With r2SCAN+U+rVV10, we obtain for monoclinic Fe$_2$IrBr$_8$ (iron iridium bromide) (Cm) a distance to the next valence band of its spin of 0.03 eV.
Calculations on monoclinic Cm$_4$Po$_3$S$_4$ (C2/m) with r2SCAN+rVV10 yield a distance to the next valence band of its spin of 0.31 eV.